α-cristobalite SiO2(101) with 4.9 single silanols per nm², reaction O-Zr(NMe2)3* + H2S → O-Zr(NMe2)2(SH)* + HNMe2 (co-reactant's ligand exchange; following O-H* + Zr(NMe2)4 → O-Zr(NMe2)3* + HNMe2; the grafted Zr is bonded to one O and one OH of the surface), 1.63 nm² cell; transition-state theory on rev-vdW-DF2//r2SCAN+rVV10 (remark: r2SCAN+rVV10 missed its lab check on barriers; the products lie above the transition state; the starting surface has a lower form); common logarithm of the rate coefficient in s⁻¹ for reaction from the adsorbed state at T = 300 °C: 10.0; common logarithm of the rate coefficient in s⁻¹ for reaction from the adsorbed state at T = 400 °C: 10.3